Calculated properties

Within LDA, Mg3Au2In2Ge2 (magnesium gold indium germanide) [Cm] (remark: doubtful: it includes the strain energy of another functional's geometry) is found to have a mixing enthalpy with respect to C2/m Mg3Au2Ge4 and C2/m Mg3Au2In4 of 13.10 meV/atom.